a-InGaZnO4 cooled at a rate of 270 × 10¹² K/s, random atom, non-defective by HSE06 ΔSCF on r²SCAN geometries (remark: not checked against measurements; a learned potential made the glass) → mean O 1s core-level binding-energy shift over the 7 sites bonded to 1 In, 1 Ga and 2 Zn (relative to the O mean in the defect-free film) 0.21 eV, O 1s core-level binding energy shift relative to the O average in the defect-free film, averaged over the 3 sites bonded to 1 In and 2 Zn -0.90 eV, O 1s core-level binding energy shift relative to the O average in the defect-free film, averaged over the 5 sites bonded to 1 In and 3 Zn -0.06 eV, mean Zn 2p binding energy of 16 sites minus that of all Zn atoms in the defect-free film -0.05 eV, Zn 2p core-level binding energy shift relative to the Zn average in the defect-free film (minimum over 16 sites) -0.53 eV, Zn 2p core-level shift (CLS) from the mean Zn 2p BE of the defect-free film, maximum across 16 sites 0.57 eV
transition state of the gas-phase oxidative addition Rh(C2H4)Cp + CH3OH → RhH(C2H4)(CH3O)Cp, along the singlet reaction coordinate by ωB97X-D3(BJ) → length of the breaking O–H bond 1.46 angstrom, Mayer bond order for the O-H bond being cleaved 0.28, Rh···O separation in the nascent bond 2.07 angstrom, Mayer bond index for the forming Rh-O bond 0.47, Rh···H separation in the nascent bond 1.56 angstrom, Mayer bond index for the forming Rh-H bond 0.62
amorphous Ga-Zn-O with Ga:Zn = 2:1, Zn atom (with a share of the trapped electrons; neighbours O at 1.93, 2.02 and 2.13 Å; nearest metal Ga at 2.35 Å; 3.72 Å from the defect) at interstitial H (charge -1; as a hydroxyl; nearest metals Ga at 2.4 Å, Zn at 2.4 Å, Ga at 2.7 Å, Ga at 2.9 Å and Ga at 2.9 Å) by HSE06 on r²SCAN geometries (remark: such values missed their lab check; a learned potential made the glass; metals trap two of the electrons, and in HSE06 such forms are almost never as stable as charge +1; includes a lasting rearrangement of the glass) → ⁶⁷Zn quadrupolar coupling constant C_Q -21.9 MHz, η (EFG) 0.62
free pair of neutral aluminum and chromium atoms, positive sign corresponds to δ+ on Cr, lowest electronic state obtained by scalar-relativistic r²SCAN → net electric dipole at a pair distance of 0.15 Å -1.92 D, net electric dipole at a pair distance of 0.2 Å 1.77 D, net electric dipole at a pair distance of 0.25 Å 2.22 D, net electric dipole at a pair distance of 0.3 Å 2.65 D, net electric dipole at a pair distance of 0.35 Å 5.47 D, net electric dipole at a pair distance of 0.4 Å 5.27 D
MoSi2N4/MoSi2N4 bilayer at 0° twist in AbBcBbA BcCaCcB registry, stacking listed bottom to top, anions in uppercase by optB86b-vdW (remark: not checked against measurements) → potential step (top vacuum minus bottom vacuum) 137.1 mV, ω_shear (rigid layers) 17.7 cm-1, ω_LBM (rigid layers) 32.8 cm-1, atom-averaged electrostatic potential of the upper layer minus that of the lower layer 134.0 mV
Al(CH3)2I adsorbate on Cu(111) by r²SCAN+rVV10//rev-vdW-DF2 (remark: the same calculation in rev-vdW-DF2 missed its lab check) → adsorption energy, with more negative values meaning stronger binding -2.05 eV, formation energy (reference phases: Al(s), CH4(g), HI(g), H2(g)) -1.71 eV
CH2N–TiSi2(131) adsorption system (Strukturbericht C54 substrate, Si/Ti termination, Miller indices in the a < b < c setting) by rev-vdW-DF2 → q_Bader(ads) -1.50 e, adsorption-induced work function change at a coverage of one adsorbate per 1.11 nm² -0.01 eV, highest adsorbate normal-mode frequency (harmonic approximation) 3046 cm-1
complexation equilibrium VO2(H2O)4⁺ + C2H4O2 = VO2(C2H4O2)(H2O)3⁺ + H2O in aqueous medium, ligand, in any protonation state: acetate by PBE0-D3(BJ)/SMD//B3LYP-D4 with no outer waters (remark: not checked against measurements, and ωB97M-V/SMD's mean absolute error on binding constants is 8.1 log units) → log K at 25 °C 0.1
cubic molybdenum (Im-3m), C atoms randomly occupying interstitial sites, 3.0 defects per 100 lattice sites by r²SCAN on PBEsol geometries → electronic density of states at the Fermi energy, N(E_F) 0.58 states/(eV atom)
isolated Ir adatom on an (331)-oriented fcc Ir surface, larger periodic cell containing 180 sites, ideal bulk-truncated surface by DFT (r2SCAN) (remark: not checked against measurements; may include the magnetism of the slab's underside; uses lower magnetic states in which it wasn't relaxed) → bulk-referenced formation energy 0.82 eV
zincblende gallium monophosphide, interstitial H atom next to the P vacancy, most stable geometry for each charge state by hybrid DFT (HSE06) (remark: not checked against measurements) → P_min (q = -1, E_F at VBM), lowest principal value of the elastic dipole tensor P_ij (P > 0 for expansion) -16.1 eV, elastic dipole tensor, middle principal component, q = -1, E_F at VBM, positive if the defect expands the lattice -3.9 eV, largest principal value of the elastic dipole tensor in charge state -1 with the Fermi level at the VBM (positive for lattice expansion) 2.3 eV
amorphous SiO2 after drying, with 1.4 free OH/nm² and exposed, strained Si centers, Br atom (bonded to Hf; one of 4 alike) of intact adsorbed HfBr4, surface concentration Γ = 0.69 nm⁻² by HSE06 ΔSCF on r²SCAN+rVV10 geometries (remark: its lab check passed, but had no case like this; one small patch, and a learned potential made the glass; the surface is metastable, as it has a lower form; at best metastable, as a reacted form is lower) → Br 3d5/2 core-electron binding energy (CEBE) from the adsorbate-free substrate's vacuum level on a scale anchored to one measured line 75.14 eV